DFT results

r²SCAN predicts that one extra Zn atom in ZrB₂ in P6/mmm (on a B site, having kicked out the B atom) has a magnetic moment on the Zn atom of 0 μ_B, a trace of the relaxation volume tensor of 22.6 Å³ and a shortest zinc-boron distance of 2.02 Å.